| Formula | Space group | Case | Functional | Remark | Result |
|---|---|---|---|---|---|
| S–Rb pair (neutral atoms, isolated) | - | lowest-lying state found, measured from the free-atom dissociation limit | scalar-relativistic MP2 | not checked against measurements | interaction energy ΔE_int at 0.5 Å 1181.1 eV; interaction energy ΔE_int at 0.6 Å 666.0 eV; interaction energy ΔE_int at 0.7 Å 411.9 eV; interaction energy ΔE_int at 0.8 Å 271.8 eV; interaction energy ΔE_int at 0.9 Å 183.4 eV; interaction energy ΔE_int at 1 Å 123.4 eV |
| O_i defect in amorphous In-Ga-Zn oxide, cation ratio In:Ga:Zn = 1:3:6 | - | at a site where it rests at charge 0 as a peroxide ion, with O bonded to Ga at 1.92 Å, Zn at 2.23 Å, and O bonded to Ga at 1.92 Å, Ga at 1.94 Å, Fermi level at the conduction band minimum, against ½O2 | HISS | a learned potential made the glass; not checked against measurements, and a related check on crystals missed; a single hole may be bound too weakly; one site in one model; a lower form of another sort isn't counted | defect formation energy, q = -1 0.07 eV |
| Sc/Cl co-substituted rutile TiO2 (2 Ti-site Sc and 2 O-site Cl per 8 f.u.) | - | lowest arrangement found, stress-free, space group Imma | r2SCAN+rVV10 | not checked against measurements | mean bond distance around Ti 1.929 Å; shortest nearest-neighbour bond length at Ti sites 1.828 Å; Ti effective coordination number 5; maximum Ti displacement from the ideal position 0.45 Å; mean bond distance around Sc 2.121 Å; shortest nearest-neighbour bond length at Sc sites 2.078 Å |
| CHCC(a) → CH(a) + C2(a), NiAl(110), Al/Ni termination | - | - | RPBE//rev-vdW-DF2 | - | transition-state energy relative to the adsorbed reactant 1.34 eV |
| aqueous conversion of [Al(C2H3O2)(OH)(H2O)4]⁺ (octahedral, singlet, ligand bound by 1 carboxyl O) to [Al(C2H3O2)(OH)(H2O)3]⁺ (octahedral, singlet, ligand bound by 2 carboxyl O) | - | balanced by liquid water; ligand, in any protonation state: acetate | LC-ωPBE-D3(BJ)/SMD//B3LYP-D4 with no outer waters | not checked against measurements | ΔG°(25 °C) -0.1 kJ/mol |
| amorphous InGaZnO_x (In/Ga/Zn molar ratio 2/2/1) | - | Ga atom (bonded to 4 O at 1.83 to 1.92 Å), defect-free, melt-quenched sample 7 | HSE06 on r2SCAN geometries | such values missed their lab check; a learned potential made the glass | ⁷¹Ga QCC (C_Q) 26.4 MHz |
| aqueous oxidation of the Si-H bond of Si(SiH3)(PH2)(OH)-H (a cluster model of silicon with phosphorus) by peracetic acid | - | extra explicit H2O: 3, etchant: 1 mol/L, reaction type: multistep oxidation | r2SCAN-D4/SMD//B3LYP-D4 | this method missed its lab check; the change with temperature is unreliable | log₁₀(k_TST/s⁻¹) per bond (80 °C, [etchant] = 1 M) 2.0 |
| alpha-quartz silica | P3221 | Hg_Si, total magnetic moment 1 μB for q = +1 and 0 μB for q = 0 | hybrid DFT (HSE06) | it has rearranged away from the named sites; the same atoms are lower as another defect | E(+1/0) - E_VBM 0.71 eV; E_CBM - E(+1/0) 7.12 eV |
| aqueous [Ni(OH)2(H2O)4]⁺ | - | octahedral, doublet | B3LYP-D4/C-PCM with 12 explicit outer waters | - | ⟨r(Ni–OOH)⟩ 1.853 Å; Ni–water bond distance (avg.) 2.064 Å; mean H-bond count with outer waters (solute as donor) 9.5; average number of H-bonds accepted from outer-shell waters 5.5 |
| Ga-Zn-O in the amorphous phase (Ga:Zn at. ratio 1:5) | - | O atom (bonded to 4 Zn at 1.98 to 2.08 Å), defect-free, melt-quenched sample 2 | r2SCAN with semicore states | such values missed their lab check; a learned potential made the glass | ¹⁷O quadrupole coupling C_Q (eQV_zz/h) -2.89 MHz |
| Mo(110)/TaN(001)/Mo(110) stack (bcc Mo, 4 atomic planes of rocksalt TaN) | - | bottom-up layer order, 7:5:7 surface meshes in the common cell, largest strain 0.9%, in-plane misorientation of close-packed rows 9° between layers 1 and 2 and 9° between layers 2 and 3 | RPBE | the same calculation in r2SCAN missed its lab check; an idealized interface | work of adhesion between the TaN and the upper Mo 2.81 J m⁻² |
| substrate-free HfO2 film 8 cation layers thick, cut parallel to the (112) plane of the tetragonal P42/nmc crystal | - | indices referred to a 3.6 × 3.6 × 5.2 Å cell, 3 O adsorbed as peroxide per 36 Å² surface cell on each side | r2SCAN+rVV10 | not checked against measurements; it may have no barrier to the lower form; only metastable | surface formation energy (mean of both faces, relative to the crystal and free O2 at 0 K) 2.36 J m⁻²; formation energy relative to monoclinic P21/c bulk and gas-phase O2 at 0 K 798.2 meV per cation; peroxide formation energy per added O, referenced to the clean slab and O2 (negative = exothermic) 0.208 eV; energy relative to the most stable structure found for this film 23 meV per cation; absolute difference in E_vac between the top and bottom surfaces 0.01 eV; ionisation energy change ΔIE from the bare film (bulk band-edge reference, two-face average) 2.44 eV |
| Ti adatom on free-standing O-doped 1H-MoS2 monolayer (one upper-face S replaced by O) | - | adatom arriving from the upper side, at its relaxed position, 81-atom periodic layer | r2SCAN+rVV10 | - | HOMO energy relative to the vacuum level on the atom's side -4.52 eV; energy of the lowest unoccupied state referenced to the atom-side vacuum level -4.10 eV |
| gas-phase dipolar dissociation e⁻ + SiH3OO → O2⁻ + SiH3⁺ + e⁻ | - | parent molecule: silylperoxyl radical | CCSD(T)//ωB97X-D3(BJ) | not checked against measurements | thermochemical threshold at 0 K 9.79 eV |
| gas-phase reaction Cu(dmap)2 → Cu(CH3N(CH2)CH2CH(CH3)O) + Hdmap | - | Hdmap: 1-dimethylamino-2-propanol, dmap: 1-dimethylamino-2-propoxide | rev-vdW-DF2//PBE0-D3(BJ) | the same calculation in ωB97M-V missed its lab check on main-group barriers; the saddle lies below the separated products | ΔH‡ at 298 K for one step 162.7 kJ/mol |
| cubic boron arsenide | - | N_i, q = -1, n_def = 1 × 10²⁰ cm⁻³, no scattering by free carriers | PBEsol (partly with r2SCAN force constants) + T-matrix and Boltzmann transport | the same calculation in r2SCAN missed its lab check on dopants that give free carriers; from a small supercell, whose images affect the defect strongly; rough, as an atom is too loosely held to be harmonic; rough, as it relaxed to another structure than r2SCAN's; that move may be an artifact of one k-point; rough, as its distortion may be an artifact of one k-point | average rate of phonon scattering by defects at 1.5 THz from bond-stiffness changes alone 0.12 ns⁻¹; average rate of phonon scattering by defects at 2 THz from bond-stiffness changes alone 0.48 ns⁻¹; average rate of phonon scattering by defects at 3 THz from bond-stiffness changes alone 21 ns⁻¹; average rate of phonon scattering by defects at 4 THz from bond-stiffness changes alone 50 ns⁻¹; average rate of phonon scattering by defects at 6 THz from bond-stiffness changes alone 35 ns⁻¹; average rate of phonon scattering by defects at 8 THz from bond-stiffness changes alone 34 ns⁻¹ |